DFT results

DFT (r2SCAN) gives an O vacancy with added 2 H near the interface of SiO2 on the polar faces of 4H-SiC (3.1 Å into the amorphous SiO2 from interface 1, the Si face (0001) of 4H-SiC against SiO2) (remark: one site in one model; its depth differs with its charge; not checked against measurements) a binding energy (positive if bound) relative to 2 separate atoms of interstitial H 4.1 Å into the amorphous SiO2 (Fermi level at mid-gap of 4H-SiC) of 3.94 eV and a binding energy (positive if bound) relative to 2 separate atoms of interstitial H 4.1 Å into the amorphous SiO2 (Fermi level at the CBM of 4H-SiC) of 3.69 eV.